Crystal  Symmetry  Theory  N(E) within ~0.2 eV of E$_F$ [states/eV per atom]
HfRh2P2  P-3m1  r2SCAN  0.432